Simulation summary

Formula, System, Theory, Remark, "ΔE_removal at the most favorable site found, with any ligands drawn from the surface [eV]"
"initially bare Au(100), after adsorbing 11.9 I per nm²", "removal of one surface atom as AuI3(g), 1.34 nm² cell", r²SCAN+rVV10, "not checked against measurements; a lower structure may exist; a rebuilt layer, which a real surface needn't reach; an upper bound", 2.41
"Ir(111) surface carrying 7.9 adsorbed oxygen atoms per nm², with no termination before adsorption", "removal of one surface atom as IrO2(g), 0.76 nm² cell", RPBE//r²SCAN+rVV10, not checked against measurements; an upper bound, 3.90
"Ge(100)-(2×1) slab, one OH plus one H per dimer, every OH on the same row side, after F substitution of 1.6 OH per square nanometre", "removal of one surface atom as GeF2(g), 1.28 nm² cell", RPBE//r²SCAN+rVV10, not checked against measurements; an upper bound, 2.17
"initially bare Nb(110), after adsorbing 4.3 I per nm²", "removal of one surface atom as NbI3(g), 0.92 nm² cell", rev-vdW-DF2//r²SCAN+rVV10, not checked against measurements; an upper bound, 9.82
"Si(111), with one H on each top Si atom, after adsorbing 3.5 H per nm²", "removal of one surface atom as SiH4(g), 1.15 nm² cell", r²SCAN+rVV10, "not checked against measurements; a rebuilt layer, which a real surface needn't reach; an upper bound", 2.06
"TiO₂-terminated tetragonal SrTiO₃(001), initially bare, with 2.5 O per nm² each replaced by 2 Br", "removal of one surface atom as TiBr4(g), 1.21 nm² cell", RPBE//r²SCAN+rVV10, "not checked against measurements; a rebuilt layer, which a real surface needn't reach; an upper bound", 2.27
"HBr-treated amorphous Al₂O₃ (bare before treatment, 9.9 HBr/nm² adsorbed)", "removal of one surface atom as AlBr3(g), 1.11 nm² cell", HSE06//r²SCAN+rVV10, "not checked against measurements; a rebuilt layer, which a real surface needn't reach; an upper bound; one patch of a glass that a learned potential made", 1.02
initially clean α-MoO₃(010) surface after adsorption of 7.0 HBr molecules per nm², "removal of one surface atom as H2O(g), 1.29 nm² cell", HSE06//r²SCAN+rVV10, "not checked against measurements; a rebuilt layer, which a real surface needn't reach; an upper bound; the slab may be too thin", 0.52
"initially bare diamond(100), with symmetric dimers (2×1), after adsorbing 4.0 HF per nm²", "removal of one surface atom as CF2(g), 1.01 nm² cell", RPBE//r²SCAN+rVV10, not checked against measurements; an upper bound; r2SCAN+rVV10's magnetism here may be an artefact, 7.39
hydroxylated bixbyite Y₂O₃(111) slab with 3.1 OH_br per nm² plus 4.1 adsorbed HCl per nm², "removal of one surface atom as H2O(g), 1.94 nm² cell", r²SCAN+rVV10, "not checked against measurements; a rebuilt layer, which a real surface needn't reach; an upper bound", 0.63
"reconstructed fluorinated monoclinic HfO₂(-111) surface bearing F, after adsorption of 1.5 HF/nm²", "removal of one surface atom as H2O(g), 1.31 nm² cell", r²SCAN+rVV10, "not checked against measurements; a rebuilt layer, which a real surface needn't reach; an upper bound", 1.66
"initially bare c-TaN(100), with 2.6 N per nm² each exchanged for 3 F", "removal of one surface atom as TaF5(g), 0.77 nm² cell", RPBE//r²SCAN+rVV10, not checked against measurements; an upper bound; r2SCAN+rVV10's magnetism here may be an artefact; the starting surface has a lower form, 0.93
"Rh(100) surface carrying 27.9 adsorbed fluorine atoms per nm², with no termination before adsorption", "removal of one surface atom as RhF3(g), 1.15 nm² cell", r²SCAN+rVV10, "not checked against measurements; a rebuilt layer, which a real surface needn't reach; an upper bound; its electronic state is in doubt; r2SCAN+rVV10's magnetism here may be an artefact", 4.29
clean hexagonal La₂O₃(0001) after uptake of 5.8 HCl/nm², "removal of one surface atom as LaCl3(g), 1.20 nm² cell", rev-vdW-DF2//r²SCAN+rVV10, "not checked against measurements; a rebuilt layer, which a real surface needn't reach; an upper bound", 5.53
"4H-SiC(0001), with one H on each top Si atom, after replacing 1.0 H per nm² by I", "removal of one surface atom as SiI(g), 0.98 nm² cell", rev-vdW-DF2//r²SCAN+rVV10, not checked against measurements; an upper bound; on the hexagonally stacked one of this polytype's two terraces, 9.08
"W(110) surface carrying 10.6 adsorbed iodine atoms per nm², with no termination before adsorption", "removal of one surface atom as WI5(g), 0.85 nm² cell", r²SCAN+rVV10, "not checked against measurements; a rebuilt layer, which a real surface needn't reach; an upper bound", 2.71
Cu₂O(111) slab with 7.3 HCl per nm² adsorbed on its originally bare surface, "removal of one surface atom as CuCl(g), 1.24 nm² cell", rev-vdW-DF2//r²SCAN+rVV10, "not checked against measurements; a rebuilt layer, which a real surface needn't reach; an upper bound", 2.48
"Ru(0001) surface carrying 1.3 adsorbed iodine atoms per nm², with no termination before adsorption", "removal of one surface atom as Ru(g), 0.76 nm² cell", rev-vdW-DF2//r²SCAN+rVV10, not checked against measurements; an upper bound, 8.62